the reaction BO* → B* + O* on W(110) by r²SCAN+rVV10//rev-vdW-DF2 (remark: the same calculation in rev-vdW-DF2 missed its lab check) => activation barrier from the adsorbed reactant 1.02 eV
4H-SiC, interstitial Ir atom, net spin 1 μB at charge +2 and 0 μB at charge +1, in a metastable form at charge +1 by r2SCAN (remark: one charge is never the lowest (negative U); a lower electronic state was found; other motions may carry the capture; such barriers missed their lab check, and real ones can be far lower) => Marcus capture barrier (electron capture at charge +2) 0.21 eV
reactant complex of the gas-phase reaction Ru(C2H5)Cp(CO) + Si(OH)(NH2)3 → RuH(OSi(NH2)3)(C2H5)Cp(CO), singlet; second reactant: a molecular model of a silanol on nitride; surface modeled: silicon nitride by PBE0-D3(BJ)//ωB97X-D3(BJ) (remark: not checked against measurements) => enthalpy at 298 K relative to the separated reactants -54.7 kJ/mol
oxygen vacancy in amorphous In–Ga–O (In:Ga = 1:1) by HSE06 (relaxed in HSE06) (remark: a learned potential made the glass; not checked against measurements; the RPA puts such levels lower in energy; some of its traps are shallow in r2SCAN, and may ionise in a larger cell) => standard deviation over sites of the transition level (+2/0) 0.43 eV, standard deviation over sites of the transition level (+2/0, after any downhill hop at each charge) 0.40 eV, standard deviation over sites of the transition level (+2/0, with both charges kept at one site) 0.36 eV
interstitial H in the near-interface region of the Al2SiO5/GaN(0001) system, 5.1 Å into the GaN from interface 2, the N face, (000-1), of GaN against Al2SiO5, bonded to 1 Ga + 1 N at charge +1, bonded to 3 Ga at charge -1 by TASK (remark: one site in one model; a metastable level in HSE06; the same calculation in HSE06 missed its lab check) => transition level above valence band of GaN (0/-1) 1.35 eV
AlH(acac) adsorbate on Co(0001), acac: acetylacetonate by rev-vdW-DF2 => net Bader charge on the adsorbate 0.68 e, work function change on adsorption (one adsorbate per 0.85 nm²) -1.55 eV, highest harmonic wavenumber of the adsorbate 3119 cm-1
(102)[010] symmetric tilt grain boundary in θ-CuAl2 by r2SCAN (remark: may include another fault beside the boundary) => shortest Al-Al distance 2.63 Å, shortest Al-Cu distance 2.42 Å, shortest Cu-Cu distance 2.40 Å
2H-WSe2 (space group P63/mmc), Al on W's site by HSE06 (remark: not checked against measurements) => highest stable charge 0.00 e, lowest stable charge -2 e
reduced-density amorphous InGaZnO4 (ρ = 5.24 g cm⁻³), O atom (bonded to 3 In and 1 Zn; 3.05 Å from the defect) at interstitial H (charge -1; as a hydroxyl; nearest metals Ga at 2.4 Å, Zn at 2.5 Å, Ga at 2.6 Å, Zn at 2.6 Å and Zn at 3.0 Å) by LAK on r²SCAN geometries (remark: such values missed their lab check; a learned potential made the glass; metals trap two of the electrons, and in HSE06 such forms are almost never as stable as charge +1; includes a lasting rearrangement of the glass) => quadrupole coupling C_Q of ¹⁷O 1.63 MHz
clean NiAl(110) surface, surface Ni atom (bonded to 6 Al and 3 Ni, and to N of the adsorbate; 0.1 Å below the adsorbate-free surface's top heavy atom; one of 2 alike) beside intact adsorbed NO, coverage 1.08 per nm² by PBEsol ΔSCF on r²SCAN+rVV10 geometries (remark: its lab check passed, but had no case like this) => core-level Ni 2p3/2 binding energy (from the Fermi level, calibrated to one measured line) 852.72 eV, core-level Ni 2p3/2 binding-energy shift (relative to the substrate's own line) -0.15 eV
gaseous TaCl⁺, quartet, cation of: tantalum monochloride by ωB97X-D3(BJ) => zero-point energy 0.029 eV, harmonic wavenumber 470 cm-1
SiGe etching by aqueous OH⁻ plus N(CH3)4⁺ (cluster SiH2(GeH3)-GeH3, Si-Ge bond broken), 3 further explicit waters, etchant at 1 mol/L, its parts already together, associative path by ωB97M-V/SMD//B3LYP-D4 (remark: this method missed its lab check; a structure keeps a stray imaginary mode; the vibrations don't confirm a saddle; ωB97M-V's barriers for Ge and SiGe are far above those from measured etch rates) => Gibbs energy barrier at 25 °C (largest rise from the reactants or any minimum reached first) 46.9 kJ/mol, log10 of the Eyring rate per bond in s⁻¹ (25 °C, 1 mol/L of preassociated etchant) 4.6
amorphous InGaZnO_x (In/Ga/Zn molar ratio 1/1/4), O atom (bonded to 2 Ga and 1 Zn; 2.91 Å from the defect) at an O vacancy (charge 0; the missing O was bonded to 1 Ga and 2 Zn; nearest metals Ga at 1.5 Å, Zn at 1.7 Å, Zn at 1.7 Å, Zn at 3.4 Å and Zn at 3.4 Å) by r2SCAN (remark: such values missed their lab check; a learned potential made the glass) => quadrupole coupling C_Q of ¹⁷O 4.47 MHz, field-gradient asymmetry η 0.15
SiH2(NEt2)2 adsorbed on fluorinated wurtzite ZnO(10-10), with 11.9 F per nm², coverage 0.50 per nm², reacted: its Si on 1 F, rearranged, and in the adsorbate 1 Si-H bond opened and 1 N-H bond formed, and in the surface 1 Zn-F bond opened and 1 Zn-F bond formed by r²SCAN+rVV10 (remark: not checked against measurements; electrons probably enter the slab's conduction band, so it's sensitive to the cell and method; the surface is metastable, as it has a lower form; other products may be lower) => reactive adsorption energy from the gas (negative if exothermic) -1.68 eV
an O vacancy near the interface of amorphous HfO2 on monolayer WS2, 1.1 Å into the amorphous HfO2 from interface 1, at a site bonded to 2 Hf, Fermi level at the VBM of monolayer WS2, against O2 molecules by r²SCAN+rVV10 (remark: one site in one model; not checked against measurements) => formation energy (charge +1) 3.87 eV
anatase TiO2 with 1 Lu for Ti and 1 interstitial H in 8 formula units, lowest arrangement found, stress-free, space group Cm by DD-PBE0 on r²SCAN+rVV10 geometries (remark: not checked against measurements; 4f levels left out) => computed band gap 3.71 eV
alpha-quartz SiO2, vanadium replacing Si, charge +1, atom: Si with 4 O at 1.60 to 1.68 Å, 3.2 Å from the defect by HSE06 ΔSCF on r²SCAN geometries (remark: such values missed their lab check; the frozen core may make Si's shifts 10 to 20% too large) => core-level Si 2p binding-energy shift (relative to the perfect crystal) 0.99 eV
gaseous B(SiMe3)Cl2⁺, doublet, cation of: dichloro(trimethylsilyl)borane by ωB97X-D3(BJ) => zero-point energy 3.194 eV
fragmentation of gaseous NiFCl⁺ to NiF⁺ and a neutral Cl atom by ωB97M-V//ωB97X-D3(BJ) (remark: not checked against measurements; a ground state's spin is unsure) => dissociation energy at 0 K 1.66 eV
a-In-Ga-O (cation ratio In:Ga = 2:1), In atom (bonded to 5 O; to 6 O without the defect; 3.67 Å from the defect) at an O vacancy (charge +2; the missing O was bonded to 1 In and 2 Ga; nearest metals Ga at 2.1 Å, In at 2.4 Å, Ga at 2.6 Å, In at 3.3 Å and In at 3.3 Å) by LAK on r²SCAN geometries (remark: such values missed their lab check, which had only other elements; a learned potential made the glass) => quadrupole coupling C_Q of ¹¹⁵In 301 MHz
surface reaction Ti(HF)NF2_ads → TiNF2_ads + HF_ads at the N/Ti-terminated (100) surface of TiN by harmonic transition-state theory on optB88-vdW//rev-vdW-DF2 (remark: the same calculation in rev-vdW-DF2 missed its lab check on barriers; a bond is so stretched that an adsorbate may be little more than its pieces; freeing the products takes more than this barrier; a reactant or product has no intact minimum) => log10 of the forward rate constant in s⁻¹ (200 °C) 11.1, log10 of the forward rate constant in s⁻¹ (300 °C) 11.4, log10 of the forward rate constant in s⁻¹ (400 °C) 11.7
uncovered (0001) face of ruthenium, surface Ru atom (bonded to 9 Ru, and to S of the adsorbate; level with the adsorbate-free surface's top heavy atom; one of 2 alike) beside intact adsorbed BuSH, coverage 0.99 per nm² by r²SCAN ΔSCF on r²SCAN+rVV10 geometries (remark: its lab check passed, but had no case like this; at best metastable, as a reacted form is lower) => core-level Ru 3d5/2 binding energy (from the Fermi level, calibrated to one measured line) 279.75 eV, core-level Ru 3d5/2 binding-energy shift (relative to the substrate's own line) -0.24 eV, initial-state part of the Ru 3d5/2 shift (relative to the substrate's own line) -0.24 eV, final-state (screening) part of the Ru 3d5/2 shift (relative to the substrate's own line) 0.00 eV
surface reaction H2O_ads + I_ads → HI_ads + OH_ads on Si-terminated CoSi2(111) by RPBE//rev-vdW-DF2 (remark: no saddle, and the path may rise further; the top lies below the separated reactants or products) => energy of the proposed path's top above the separately adsorbed reactants 0.62 eV
gas-phase reaction SiCl3OH → SiCl2OH + Cl by rev-vdW-DF2//PBE0-D3(BJ) (remark: not checked against measurements) => reaction enthalpy at 298 K 446.2 kJ/mol
clean GaAs(001)-c(4×4)β, neutral Be atom on Ga's site, 1.28 nm² cell by rev-vdW-DF2//r²SCAN+rVV10 (remark: r2SCAN+rVV10 missed its lab check) => segregation energy from the ninth atomic layer to the third atomic layer (negative if favourable) -0.05 eV, segregation energy from the ninth atomic layer to the fifth atomic layer (negative if favourable) 0.11 eV, segregation energy from the ninth atomic layer to the seventh atomic layer (negative if favourable) 0.05 eV
V_O near an interface of HfO2/SiO2/Si(001), 2.7 Å into the amorphous HfO2 from interface 2, the first interface of SiO2 with HfO2, at a site bonded to 3 Hf by HISS (remark: one site in one model; a lower structure may be missing; the same calculation in HSE06 missed its lab check) => effective correlation energy U (charge +1) 0.10 eV
reaction Si(CH3)(OCH(CH2N(CH3)2)(CH3))* → dmap* + SiCH3* on Ni(111), dmap: 1-dimethylamino-2-propoxide by harmonic transition-state theory on optB88-vdW//rev-vdW-DF2 (remark: the same calculation in rev-vdW-DF2 missed its lab check on barriers) => log10 of the forward rate constant in s⁻¹ (200 °C) 3.4, log10 of the forward rate constant in s⁻¹ (300 °C) 5.1, log10 of the forward rate constant in s⁻¹ (400 °C) 6.3, log10 of the backward rate constant in s⁻¹ (300 °C, per site at unit coverages) 5.9
[B(C2H3O2)(OH)3]⁻ dissolved in water, tetrahedral, singlet, ligand bound by 1 carboxyl O; ligand, in any protonation state: acetate by ωB97M-V/SMD//B3LYP-D4 with no outer waters => intrinsic atomic orbital charge on B 0.90 e, intrinsic atomic orbital charge on the acetate ligand -0.56 e, mean intrinsic atomic orbital charge per hydroxide ligand -0.45 e, intrinsic atomic orbital charge on the most positive H 0.390 e
5-layer stack of MoS2 in AbA BcB AbA BcB CaC stacking, sites lettered from the bottom, anions in capitals by HSE06 on r²SCAN+rVV10 geometries (remark: not checked against measurements) => computed band gap 1.50 eV
first transition state in the aqueous cleavage of the Si-O bond of Si(OH)3-OGe(OH)3 (a cluster model of SiGe's oxide) by HF, 3 further explicit waters, etchant at 1 mol/L, associative path; at this point: Si-F forms and H transfer by B3LYP-D4/C-PCM => Si-O distance (bond to the leaving group) 1.646 Å, magnitude of the imaginary frequency 176 cm-1, Si-F distance (forming bond) 2.177 Å, angle between the forming bond and the bond to the leaving group 82 degrees
H-terminated Si(110) except at the reaction site, reaction GeH3Cl(g) → GeH3* + Cl* (dissociative adsorption) at two bonded surface atoms (bare Si and bare Si), 1.25 nm² cell by transition-state theory on HSE06-D3(BJ)//r²SCAN+rVV10 with a CCSD(T) cluster correction (remark: r2SCAN+rVV10 missed its lab check on barriers) => log10 of the rate constant of crossing the barrier in s⁻¹ (from the adsorbed state, 800 °C) 11.5, log10 of the rate constant of crossing the barrier in s⁻¹ (from the adsorbed state, 1000 °C) 11.6
Cu2O(100) with 5.6 bridging OH per nm² (a model of copper's native oxide), reaction Ru(acac)2(CO)2 → Ru(acac)2(CO)* + CO (Ru(acac)2(CO)2 = bis(acetylacetonato)dicarbonylruthenium), 1.43 nm² cell, gas at 10 Pa by transition-state theory on rev-vdW-DF2//r²SCAN+rVV10 (remark: this method missed its lab check on sticking probabilities; with estimated vibrations) => log10 of the net rate per site in s⁻¹, ignoring competing reactions (150 °C) -13.7, log10 of the net rate per site in s⁻¹, ignoring competing reactions (250 °C) -11.8, log10 of the net rate per site in s⁻¹, ignoring competing reactions (350 °C) -10.5, log10 of the net rate per site in s⁻¹, ignoring competing reactions (450 °C) -9.5